Simulation summary

Crystal  Space group  Case  Functional  Remark  A_iso(⁶⁹Ga) [MHz]  Axial hyperfine coupling constant b of ⁶⁹Ga (with A∥ = a + 2b) [MHz]
wurtzite GaN  -  point defect Ru_Ga, charge +2, spin 1/2, about Cs symmetry, nucleus: Ga with 4 N at 1.93 to 2.03 Å, 3.26 Å from the atom with the most spin  r2SCAN on HSE06 geometries  the isotropic part lacks core polarization; in a test radical the isotropic part was over 25% off the all-electron value  18.4  6.57
beta-Ga₂O₃  -  point defect Sr_Ga, charge +1, spin 1, on the Ga site with 6 O at a mean 2.00 Å, about Cs symmetry, nucleus: Ga with 6 O at 1.93 to 2.08 Å, 4.11 Å from the atom with the most spin, mean of 2 alike  DD-PBE0 on HSE06 geometries  a lower, rearranged state exists; the isotropic part lacks core polarization  -15.6  1.10
ZB GaAs  -  As_Ga-Ga_As, charge +1, spin 1/2, about Cs symmetry, nucleus: Ga with 3 Ga at 2.39 to 2.49 Å and 1 As at 2.52 Å, part of the defect and with the most spin  DFT-HSE06  probably depends on the cell's size; sensitive to the k-mesh; the isotropic part lacks core polarization  -95.7  79.3
InGaZnO4  P2/m  Li on Zn's site next to W on In's site, Ga and Zn ordered in rows, charge 0, spin 1, on the In site with 6 O at a mean 2.19 Å, about C1 symmetry, nucleus: Ga with 5 O at 1.84 to 2.17 Å, 3.59 Å from the atom with the most spin  PBEsol on HSE06 geometries  sensitive to the k-mesh; rough, as it's sensitive to the k-mesh; the isotropic part lacks core polarization  7.51  0.58
cubic GaP  -  Te_P-Hᵢ, charge +1, spin 1/2, about Cs symmetry, nucleus: Ga with 3 P at 2.32 to 2.36 Å, 1 H at 2.61 Å and 1 Te at 2.66 Å, 3.69 Å from the atom with the most spin  PBEsol on HSE06 geometries  this charge is never the stable one; the isotropic part lacks core polarization  307  9.37
alpha-Al2O3  R-3c  Ga on Al's site next to Ga on Al's site, charge +1, spin 1/2, about C1 symmetry, nucleus: Ga with 6 O at 1.87 to 2.15 Å, part of the defect, 2.15 Å from the atom with the most spin  DFT-HSE06  the isotropic part lacks core polarization  -17.4  0.33
4H-SiC  -  Ga_Si-V_C, 4H polytype, charge 0, spin 1/2, on the hexagonal site of Si and the quasi-cubic site of C, about Cs symmetry, nucleus: Ga with 3 C at 1.98 to 2.00 Å, part of the defect, 3.11 Å from the atom with the most spin  DFT-HSE06  rough, as it's sensitive to the k-mesh; the isotropic part lacks core polarization  -55.3  -3.36